Simulation summary

At the r2SCAN+U level, monoclinic tungstic oxide (P2₁/c) shows a calculated lowest direct bandgap of 2.20 eV and a calculated Eg^SOC of 2.09 eV. Measurements on WO3 (P21/c) find a smallest direct gap of 3.5 eV (direct optical gap, photoelectrochemical) and a band gap of 2.8 eV (approximate).
At the isotropic Eliashberg theory in r2SCAN level, ZrNb₂C₃ (Immm) (spin-orbit: if heavy) shows an isotropic Eliashberg Tc of 9.2 K.
According to r2SCAN meta-GGA, a (110)-oriented Tc₅Si₃ surface (P4/mmm) has a surface energy per unit area of 2.3 J/m^2.
At the r2SCAN+U level, GaV₃O₆F₂ (Pmm2) (remark: the magnetic order is undecided) shows a maximum magnetic moment on an individual atom of 1.43 μ_B, a magnetisation μ0M of 0.38 T and a ferromagnetic stabilization energy relative to the lowest competing magnetic order of 1 meV per magnetic atom.
At the the Bethe-Salpeter equation (on r2SCAN's bands, from HSE06's gap) level, CdGa₂SiN₄ (R3̄) (gap: HSE06) shows an optical gap (first bright exciton, based on the HSE06 fundamental gap) of 2.90 eV.
At the r2SCAN meta-GGA level, Ca₂Sn₃O₈ (C2/m) shows a bulk modulus B of 122 GPa.
At the r2SCAN+rVV10 level, LiSc2HfO2N2 (R-3m) shows a rigidity modulus of 106 GPa and a modulus of elasticity of 261 GPa.
According to r2SCAN meta-GGA, GdFeCoNi3 (Amm2) has a net spin moment of 0.3 μB/atom.
According to r2SCAN meta-GGA, YB12 (Fm-3m) has a net spin moment of 0.0 μB/atom.
According to DFT (PBEsol), ordered Mg₀.₅Cd₀.₅ (P4/mmm) has a net spin moment of 0.0 μB/atom.
According to r2SCAN meta-GGA, beryllium tungstate (F4̄3m) has an average volume per atom of 20 Å3/atom.
At the HSE06 hybrid DFT level, Pb8MnTi7O24 (P4mm) (carriers: holes) (remark: without spin-orbit coupling) shows a smallest principal hole effective mass (HSE06) of 0.42 m_0, a maximum effective mass of holes over all directions with the HSE06 hybrid functional of 1.09 m_0, a HSE06 density-of-states hole mass mdh of 0.69 m_0, an assured hole density-of-states effective mass (HSE06) of 0.69 m_0, a hole Fermi surface complexity factor (HSE06) of 1.5 and an assured hole complexity factor calculated with the HSE06 hybrid functional of 1.5.
According to r2SCAN meta-GGA, Ac₅Pb₃Ge (P6₃/mcm) has a net spin moment of 0.0 μB/atom.
According to r2SCAN meta-GGA, BPON2 (Cc) has a formation enthalpy of -1.2 eV per atom.
At the Boltzmann equation in PET-MAD, on a structure that the potential relaxed and DFT didn't level, Cs₄Mg₃Br₄Cl₆ (Cmce) (temperature: 300) shows an off-diagonal share of the lattice thermal conductivity at 300 K in an MLIP-based BTE calculation of 46.00 %, a proportion of heat-carrying phonon scattering due to 4-phonon interactions at 300 K (Peierls-Boltzmann equation, machine-learning force field) of 16.3 %, a MFP below which phonons contribute 50% of κ_lat at 300 K (ML potential, BTE) of 5.5 nm, a phonon thermal conductivity along a at 300 K from the BTE with MLIP force constants of 0.36 W m-1 K-1, a bb component of the lattice thermal conductivity tensor at 300 K (BTE with MLIP force constants) of 0.26 W m-1 K-1 and a MLIP-based BTE lattice thermal conductivity along c at 300 K of 0.41 W m-1 K-1.
According to r2SCAN+U, harmonic, Y3Cu8MgO16 (P1) (element: Mg) has a r2SCAN+U frequency of the lowest zone-center optical mode (imaginary reported as negative) of 112 cm-1, a r2SCAN+U maximum zone-center phonon frequency without the nonanalytic correction of 666 cm-1, a lowest phonon frequency at cell-doubling wave vectors (r2SCAN+U, negative if imaginary) of 65 cm-1, a largest imaginary phonon frequency (r2SCAN+U, reported as negative, 0 if none) of 0 cm-1, an upper limit of the r²SCAN+U phonon spectrum of 671 cm-1 and a mean phonon wavenumber at the r²SCAN+U level of 357 cm-1.
According to r2SCAN meta-GGA, BaAgO₂ (P4/mmm) has a bulk modulus B of 96 GPa.
At the Meep, on r2SCAN with the gap of HSE06 level, PbZrO3 (R3c) shows an extinction ratio of the wire grid at 193 nm of 32.3 dB and a WGP transmittance at 193 nm of 22 %.
According to r2SCAN meta-GGA, NaGeB₃ (Pa3̄) has an average volume per atom of 12 Å3/atom.
At the r2SCAN, of the electrons alone, at long wavelengths level, Li₈Al₆Ti₆TaNb₉O₅₀ (P1) shows an index of refraction (n) of 2.137 and an optical birefringence of 0.044.
At the r2SCAN meta-GGA level, Ga₃AsS₃ (Pmm2) shows a net spin moment of 0.0 μB/atom.
At the r2SCAN+rVV10 level, germanium(IV) sulfide (Cmmm) shows a net spin moment of 0.0 μB/atom.
According to r2SCAN with the coupling to phonons, Hf₅TaC₆ (C2/m) has an electronic heat capacity coefficient γel (r2SCAN functional) of 5.64 mJ/(mol K²).
According to r2SCAN meta-GGA, BaGaON (Pbca) has an average volume per atom of 16 Å3/atom.